Computed values

When an isolated Ca⁰–Sn⁰ atom pair (lowest electronic state found, spin-unrestricted) is calculated with scalar-relativistic r2SCAN, the Nα − Nβ at R = 2.2 Å is 2. We ran scalar-relativistic PBE0 on an isolated K⁰–Re⁰ atom pair (lowest electronic state found, spin-unrestricted) (remark: unlike r2SCAN's) and found that its Nα − Nβ at R = 1.5 Å is 2, its Nα − Nβ at R = 1.6 Å is 2 and its Nα − Nβ at R = 1.8 Å is 2.